{"compound": "NaInTe2", "space_group": "R-3m", "method": "GGA-PBEsol", "Hill shear modulus [GPa]": 17.65, "VRH-averaged elastic modulus E [GPa]": 44.71, "second-order elastic constant C11 [GPa]": 62.98, "second-order elastic constant C12 [GPa]": 24.20, "second-order elastic constant C13 [GPa]": 18.13, "second-order elastic constant C33 [GPa]": 45.87}
{"compound": "titanium arsenide (TiAs)", "space_group": "P63/mmc", "system": "+3% uniaxial strain along [11-20]", "method": "GGA-PBEsol", "theoretical band gap [eV]": 0.00}
{"compound": "InGa2AsBi2", "space_group": "I-4m2", "method": "PET-MAD-S 1.6 (machine-learned potential)", "remark": "without LO-TO splitting", "highest Γ-point phonon frequency [1/cm]": 221}
{"compound": "ZrAuAl", "space_group": "P63/mmc", "system": "-3% uniaxial strain along [11-20]", "method": "HSEsol", "density of states N(E) averaged over approximately E_F ± 0.2 eV [states/eV per atom]": 0.306, "strain energy per atom [meV atom⁻¹]": 11.62, "uniaxial stress (tension positive) [GPa]": -7.100}
{"compound": "NiSnTe2", "space_group": "R-3m", "method": "r²SCAN", "V/N [Å3/atom]": 24.0}
{"compound": "YPdAl2", "space_group": "Cmcm", "method": "r²SCAN", "electron-phonon coupling parameter": 0.315, "electron mean free path at 300 K [nm]": 7.465}
{"compound": "CoNiSi2", "space_group": "Pmc21", "method": "HSE", "density of states N(E) averaged over approximately E_F ± 0.2 eV [states/eV per atom]": 0.159}
{"compound": "Zr2S4Br3Cl", "space_group": "P1", "method": "HSE06+D3(BJ)", "bulk elastic modulus [GPa]": 26}
{"compound": "Al4PAs2Sb", "space_group": "Pmm2", "method": "r²SCAN", "remark": "without LO-TO splitting", "highest Γ-point phonon frequency [1/cm]": 418}
{"compound": "HfZr3Sb2", "space_group": "P1", "method": "r²SCAN", "E_f [eV atom⁻¹]": -0.69}
{"compound": "La2Rh3Ge", "space_group": "R-3m", "system": "-1.5% biaxial strain in the (0001) plane", "method": "PET-OMat-S (machine-learned potential)", "remark": "without LO-TO splitting", "highest Γ-point phonon frequency [1/cm]": 243}
{"compound": "Hf4Ga3Si5", "space_group": "Cm", "method": "r²SCAN", "theoretical density [g/cm3]": 8.781, "average nearest-neighbour interatomic distance [angstrom]": 2.603, "lattice parameter along the a axis [angstrom]": 7.460, "lattice parameter b [angstrom]": 7.460, "unit-cell parameter c [angstrom]": 7.465, "cell angle beta (conventional cell) [deg]": 104.5}